Simulation summary

compound	symmetry	case	method	remark	result	expt.
BaPdSn	P213	neutral H interstitial, 24-atom cell, from the pure elements	vdW-DF3-opt2	doubtful: it includes the strain energy of another functional's geometry	formation energy -0.2 eV	-
InGaO₃ II	-	Sc at the Ga position, 1/6 substitution	HSEsol	-	theoretical widest gap near the Fermi level 3.608 eV; theoretical gap between filled and empty levels 3.608 eV	undoped InGaO3 (β-Ga2O3 type, C2/m): band gap = 3.3 eV (approximate)
CaTi₂WO₈ (110)	C2/m, No. 12	14.1 Å slab	r2SCAN meta-GGA	-	electron affinity 5.3 eV	-
Fe₅PtPd₄ (110)	P4/mmm, No. 123	7.6 Å slab	HISS	doubtful: the run may have ended in a false, metastable or unconverged electronic or spin state	density of states within about 0.2 eV of the Fermi level 0.244 states/eV per atom; spin polarisation near the Fermi level -14.41 %; largest spin moment on one atom 3.624 μB	-